* melt-quenched amorphous InGaZnO4 (quench rate 270 K/ps), In atom (bonded to 6 O at 2.11 to 2.45 Å), undefected host, quenched structure no. 8: r²SCAN with semicore states (remark: such values missed their lab check, which had only other elements; a learned potential made the glass) C_Q(¹¹⁵In) -240 MHz